Computed values

Rb3ScPu2Te6 [C2/m] by r²SCAN+rVV10 -> electric field gradient V$_{zz}$ at Sc 0.21 ×10²¹ V/m², Sc-site field-gradient asymmetry parameter 0.03, absolute value of the nuclear quadrupole coupling constant of scandium 1.14 MHz, frequency of the uppermost Sc NQR line 0.243 MHz
Zr$_{12}$Co$_{6}$In [Im$\bar{3}$, No. 204] by DFT-r2SCAN -> electric field gradient V$_{zz}$ at Zr -5.67 ×10²¹ V/m², Zr-site field-gradient asymmetry parameter 0.11, absolute value of the nuclear quadrupole coupling constant of zirconium 24.2 MHz, frequency of the uppermost Zr NQR line 7.23 MHz, electric field gradient V$_{zz}$ at Co -6.63 ×10²¹ V/m², Co-site field-gradient asymmetry parameter 0.91
Cs$_{4}$OF$_{2}$ [Pbam, No. 55] by r²SCAN+rVV10 -> electric field gradient V$_{zz}$ at O 1.16 ×10²¹ V/m², O-site field-gradient asymmetry parameter 0.34, absolute value of the nuclear quadrupole coupling constant of oxygen 0.718 MHz, frequency of the uppermost O NQR line 0.211 MHz, electric field gradient V$_{zz}$ at F 0.79 ×10²¹ V/m², F-site field-gradient asymmetry parameter 0.21
CeZnN$_{2}$ [R$\bar{3}$m, No. 166] by DFT-r2SCAN -> electric field gradient V$_{zz}$ at Ce 26.9 ×10²¹ V/m², Ce-site field-gradient asymmetry parameter 0.00, electric field gradient V$_{zz}$ at Zn -21.1 ×10²¹ V/m², Zn-site field-gradient asymmetry parameter 0.00, absolute value of the nuclear quadrupole coupling constant of zinc 62.2 MHz, frequency of the uppermost Zn NQR line 18.6 MHz